{"formula": "laitakarite (Bi4Se3)", "sg": "R-3m, rhombohedral", "case": "Ag(Bi) center (3-fold site), 1/16 substitution", "xc": "HSE06+D3(BJ)", "calculated energy of the lowest unoccupied state relative to the highest occupied state [eV]": 0.000}